Computed values

Calculations on CH₂CHCH₂* on Mo(111) with rev-vdW-DF2 yield a net Bader charge on the adsorbate of -0.73 e, a work function change on adsorption (one adsorbate per 1.2 nm²) of -0.23 eV and a highest harmonic wavenumber of the adsorbate of 3069 cm-1. Calculations on trisilylamine adsorbed on Ru(0001), with a quarter layer of O in hcp hollows (2×2) (undissociated, 0.99 molecules/nm²) with r2SCAN+rVV10 (remark: at best metastable, as a reacted form is lower in r2SCAN+rVV10) yield a net Bader charge on the adsorbate of 0.19 e and a work function change on adsorption of -0.86 eV.